Computed values

non-crystalline In-Ga oxide of metal composition In:Ga = 1:1, Ga atom (bonded to 5 O; 2.95 Å from the defect) at interstitial H (charge +1; as a hydroxyl; nearest metals In at 2.7 Å, In at 2.7 Å, In at 2.9 Å, Ga at 2.9 Å and In at 3.0 Å)
functional: DFT (r2SCAN)
remark: not checked against measurements; a learned potential made the glass; without the cell's charged background, about 0.2 eV higher per unit of positive charge; with the core hole its sign may differ
initial-state Ga 1s binding-energy shift (relative to its element's mean in the defect-free film): -0.20 eV
initial-state Ga 1s binding-energy shift (relative to the same atom without the defect): 0.08 eV

gaseous TaO(OMe)⁻, anion of: methoxooxotantalum
functional: ωB97M-V//ωB97X-D3(BJ)
ground-state spin multiplicity: 2

the reactant complex of the gas-phase ligand exchange SiCl(CH3)3 + AlH3 → SiH(CH3)3 + AlH2Cl, singlet
functional: PW6B95-D3(BJ)//ωB97X-D3(BJ)
remark: not checked against measurements
enthalpy at 298 K relative to the separated reactants: -49.1 kJ/mol

(111) SrO/BaO superlattice in the rock-salt structure, 2/1 cation-plane stacking, zero stress, P3̄m1 symmetry
functional: HSE06 on r2SCAN+rVV10 geometries
remark: not checked against measurements
calculated band gap: 4.16 eV

oxygen vacancy with incorporated fluorine near the interface between amorphous HfO₂ and the amorphous In₂O₃ beneath it, depth in a-HfO₂ = 5.4 Å, relative to interface 1
functional: hybrid DFT (HSE06)
remark: one site in one model; a nearby site is lower; a lower state of another sort isn't counted; a lower structure may be missing; not checked against measurements
binding energy (positive if bound) relative to a free F atom (Fermi level at the VBM of amorphous In2O3): 3.48 eV
binding energy (positive if bound) relative to a free F atom (Fermi level at mid-gap of amorphous In2O3): 4.50 eV
binding energy (positive if bound) relative to a free F atom (Fermi level at the CBM of amorphous In2O3): 5.52 eV

perovskite phase of SrTiO₃, stress-free, space group Cc
functional: r2SCAN+rVV10
remark: not checked against measurements
mean bond length of Sr: 2.743 Å
effective coordination number of Sr: 11.7
mean bond length of Ti: 1.949 Å
effective coordination number of Ti: 5.9

orthorhombic Si₂N₂O (space group Cmc2₁), H–H complex (Hᵢ–Hᵢ), charge 0, Cs symmetry, local vibrational mode: the only one, mainly a stretch of H-H
functional: PBEsol at r2SCAN's lattice
harmonic wavenumber: 4250 cm-1

Si(CH₃)₂(NH₂)(NHSiH₃) + H₃PO₄ → Si(CH₃)₂(NH₂)(OP(O)(OH)₂) + SiH₃(NH₂) in water, 1 M undissociated species in pure water, implicit solvent only
functional: DLPNO-CCSD(T)/CBS//B3LYP-D4 plus ωB97M-V/SMD solvation
remark: checked against only a few measurements
Gibbs energy of reaction at 25 °C: -74.2 kJ/mol

unpassivated, adsorbate-free Si(001) surface, 2×1, reaction SiH3CH3(g) → SiH2CH3* + H* (dissociative adsorption; SiH2CH3 goes to the Ge atom and H to the Si atom) at the two atoms of one dimer (bare Si and bare Ge), A = 2.36 nm² per surface cell
functional: r2SCAN+rVV10
length of the new Si-Ge bond in the product: 2.38 Å
length of the new H-Si bond in the product: 1.49 Å

CH3CH adsorbed on Al-terminated RuAl(100)
functional: rev-vdW-DF2
shortest bond from adsorbate C to surface Al: 2.05 Å
longest C-H bond length within the adsorbate: 1.11 Å
C-C bond length within the adsorbate: 1.53 Å

trivalent silicon defect bonded to three oxygen atoms near the SiO₂/Si(001) interface in model 3, depth in a-SiO₂ = 3.6 Å, relative to interface 2
functional: hybrid DFT (HSE06)
remark: one site in one model
net spin moment (charge state +1): 0.00 μB
length of the Si atom's shortest bond, to O (charge state +1): 1.549 Å
intrinsic atomic orbital (IAO) charge of the Si atom (charge state +1): 1.93 e

rearranged OH-bearing amorphous SiO₂ slab with 0.7 F atoms per nm² in place of OH, surface area of 1.45 nm² per cell
functional: r2SCAN+rVV10
remark: one patch of a glass that a learned potential made
mean Bader charge before the modification (surface Si bonded to 1 F of the added atoms): 3.35 e
mean Bader charge after the modification (surface Si bonded to 1 F of the added atoms): 3.37 e
mean length of the intact back bonds to O before the modification (surface Si bonded to 1 F of the added atoms): 1.634 Å
mean length of the intact back bonds to O after the modification (surface Si bonded to 1 F of the added atoms): 1.624 Å

gas-phase reaction SnH2 → SnH + H
functional: r2SCAN-D4//PBE0-D3(BJ)
remark: spin-orbit coupling is treated only roughly
bond dissociation enthalpy at 298 K: 247.1 kJ/mol

bare (100) face of TiN, F atom (bonded to Ti of the surface) of reacted hexafluoroacetylacetone (enol) (split into C5H2F5O2 (on Ti) and F (on Ti)), 0.86 nm⁻² coverage
functional: r2SCAN+rVV10
remark: other products may be lower
bond length F-Ti (to the surface): 1.82 Å
height above the adsorbate-free surface's top heavy atom: 1.9 Å

second intermediate in the aqueous cleavage of the Si-Si bond of SiH2(OH)-SiH2SiH3 (a cluster model of silicon) by HF2⁻, 3 further explicit waters, etchant at 1 mol/L, associative path; at this point: with the bond broken and a new group on the center
functional: ωB97M-V/SMD//B3LYP-D4
intrinsic atomic orbital charge on the central Si: 1.44 e
intrinsic atomic orbital charge on the leaving Si: -0.35 e
Si-F Wiberg bond order (new bond): 0.60

porous organosilica glass (SiCOH) with Me/Si = 2/3 (simulation cell: Si₂₇C₁₈O₄₅H₅₄), reaction Si-O + NH3 → Si-NH2 + H-O of one molecule with one Si-O bond, at one typical 1.63 Å bond of the attacked SiO4 unit, leaving O shared by 2 Si with a bond angle of 137°, transition-state values
functional: r2SCAN+rVV10
remark: the glass is a bond-switching model
distance from the attacked Si to the leaving O: 2.52 Å
distance from the attacked Si to the molecule's N: 1.84 Å
distance from the molecule's N to the transferred H: 1.04 Å
distance from the leaving O to the transferred H: 1.86 Å

CaF2-type CoSi₂, vacancy–Re complex (VCo–ReCo), at the energy minimum of the migration path
functional: DFT (r2SCAN)
remark: not checked against measurements
relaxation volume: 3.6 Å³

single gas-phase pair of neutral Os and Pb atoms, different orbitals for different spins, lowest state found
functional: scalar-relativistic ωB97M-V
remark: unlike r2SCAN's
net number of unpaired spins (0.5 Å apart): 0.00

diamond cubic Si (space group Fd3̄m), substitutional Mn (MnSi), total magnetization (μB): 4 for q = -1, 5 for q = -2
functional: HISS
mass-weighted displacement ΔQ between the charge states (-1/-2): 1.32 amu^½ Å
largest displacement of an atom between the charge states (-1/-2): 0.07 Å

reaction Ti(N(CH3)2)2* → Ti(CH3NCH2)(N(CH3)2)* + H* on Si-terminated TiSi(210) (axes b < c < a)
functional: rev-vdW-DF2
remark: the barrier may be too low, as DFT didn't follow the whole path
C-H distance in the transition state (breaking bond): 1.65 Å
magnitude of the transition state's imaginary frequency (rigid slab): 884 cm-1
net Bader charge on the adsorbate in the transition state: -0.18 e
zero-point correction to the forward barrier: -0.15 eV

Si₂₂C₂₂O₃₃H₆₆ supercell representing low-k OSG (SiCOH) with one terminal methyl per Si, reaction Si-O + HF → Si-F + H-O of one molecule with one Si-O bond, mean of representative bonds, n = 3
functional: r2SCAN+rVV10
remark: this method missed its lab check on reaction energies; the glass is a bond-switching model
reaction energy (from the free gas and the empty glass, negative if favourable): -0.43 eV

stepped (0001̄) surface of 4H-SiC (bilayer step height), all other surface sites capped by H, reaction AlCl3(g) → AlCl2* + Cl* (dissociative adsorption; AlCl2 goes to the C atom and Cl to the Si atom) at an atom of a step's edge and the lower terrace's nearest (bare Si and bare C), A = 2.62 nm² per surface cell
functional: HSE06-D3(BJ)//r2SCAN+rVV10
remark: not checked against measurements
adsorption energy before reaction (negative if bound): -4.01 eV

bare β-Si3N4(0001), band of the C-H stretch of CH3 bonded to C (the 3rd highest in wavenumber of 3 such; one mode per cell) at the reacting site after the step Hf(NEtMe)4 → Hf(NEtMe)3* + NEtMe*, 1.5 nm² cell
functional: DFT (PBEsol)
remark: not checked against measurements; the product may have lower forms
infrared intensity (per cell, field normal to the surface): 18 km/mol

Ga-doped rutile TiO₂ with 2 Ga replacing Ti and 1 O vacancy per 8 formula units, lowest-energy arrangement considered, (110) film with in-plane lattice parameters fixed to those of IrO₂, SG P1
functional: DFT (PBEsol)
remark: not checked against measurements; for one orientation of the dopants
calculated band gap: 2.03 eV

amorphous multicomponent oxide with In, Ga and Zn cations in a mole ratio of 1:3:2, Zn atom (bonded to 4 O; 3.38 Å from the defect) at interstitial H (charge -1; as H on metal; nearest metals Ga at 1.6 Å, Ga at 2.5 Å, Zn at 2.8 Å, Zn at 2.9 Å and Zn at 3.4 Å)
functional: DFT (r2SCAN)
remark: such values missed their lab check; a learned potential made the glass; usually not the lowest form at this charge; includes a lasting rearrangement of the glass
quadrupole coupling C_Q of ⁶⁷Zn: -18.2 MHz
field-gradient asymmetry η: 0.88

periodic stack of TiO₂ and HfO₂ (001) layers sharing one rutile lattice, 3 and 1 cation planes in turn, stress-free, space group Imma, the ideal rutile cell's axes a ≤ b
functional: DFT (LDA)
remark: not checked against measurements
lattice constant a: 4.619 Å
lattice constant b: 4.619 Å
lattice constant c: 2.998 Å
volume per formula unit: 31.97 Å³
largest deviation of a cell angle from 90°: 0.9 degrees

orthorhombic CsHg₂ (space group Imma), lattice parameters a < b < c
functional: DFT (r2SCAN)
lattice constant a: 5.605 Å
lattice constant b: 8.759 Å
lattice constant c: 9.383 Å

amorphous Mo₇₂N₁₈O₁₀ (a-Mo₇₂N₁₈O₁₀), formed by rapid cooling of the melt
functional: DFT (PBEsol)
remark: a learned potential made the glass
shortest distance from O to the nearest O: 2.38 Å
shortest distance from O to the nearest N: 2.46 Å
shortest distance from O to the nearest Mo: 1.94 Å
shortest distance from N to the nearest N: 2.39 Å
shortest distance from N to the nearest Mo: 1.94 Å
shortest distance from Mo to the nearest Mo: 2.40 Å

amorphous multicomponent oxide with In, Ga and Zn cations in a mole ratio of 5:1:3, In atom (with a share of the trapped electrons; neighbours O at 2.21, 2.21, 2.22, 2.22 and 2.27 Å; nearest metal In at 2.84 Å; 2.5 Å from the defect) at an O vacancy holding one H (charge -1; as H on metal; the missing O was bonded to 3 In and 1 Zn; nearest metals In at 1.9 Å, Zn at 2.3 Å, In at 2.3 Å, In at 2.5 Å and In at 3.7 Å)
functional: r2SCAN ΔSCF
remark: not checked against measurements; a learned potential made the glass; it may ionize in a larger cell; metals trap two of the electrons, and in HSE06 such forms are almost never as stable as charge +1; without the cell's charged background, about 0.2 eV higher per unit of positive charge
core-level In 3d binding-energy shift (relative to its element's mean in the defect-free film): -0.46 eV

Si–O bond cleavage in Si(OSiH₃)(OH)₂-OSiH₃ (a cluster model of SiO₂) by H₂PO₄⁻ in aqueous solution, explicit solvation by 3 further H2O, 1 mol dm⁻³ etchant, by an associative mechanism
functional: ωB97M-V/SMD//B3LYP-D4
remark: this method missed its lab check
gas-phase electronic part of the Gibbs energy barrier at 25 °C: -121.2 kJ/mol
continuum solvation part of the Gibbs energy barrier at 25 °C: 109.7 kJ/mol
zero-point part of the Gibbs energy barrier at 25 °C: 4.6 kJ/mol
thermal enthalpy part of the Gibbs energy barrier at 25 °C: -4.2 kJ/mol
entropic (-TΔS) part of the Gibbs energy barrier at 25 °C: 67.2 kJ/mol

orthorhombic HfSi (space group Pnma), off-center substitutional Cl at the Hf site
functional: DFT (r2SCAN)
relaxation volume (192-site supercell): 8.7 Å³
distance from the defect atom to the nearest Hf atom: 2.54 Å
displacement of the Cl defect atom from the center of its site: 1.19 Å
Bader charge of the Cl defect atom: -0.85 e

the gas-phase dissociative ionization e⁻ + GaH3(AsH3) → GaH3⁺ (as loosely held pieces) + AsH3 + 2 e⁻
functional: r2SCAN-D4//ωB97X-D3(BJ)
remark: not checked against measurements
thermochemical threshold energy at 0 K: 10.58 eV